Computed values

Formula, Method, Nearest-neighbor Ag distance at the saddle point of the minimum-barrier hop [Å], "Perpendicular height at the transition state for the most favourable hop, referenced to the clean surface's highest atom [Å]", Bader charge at the saddle point for the most favorable hop [e], Magnitude of the Hirshfeld atomic spin population N↑ − N↓ of the adatom at the easiest hop's saddle point [Bohr magnetons]
isolated Co adatom on Ag(111) under 1.5% biaxial compressive strain, r2SCAN+rVV10, 2.51, 1.89, 0.22, 2.16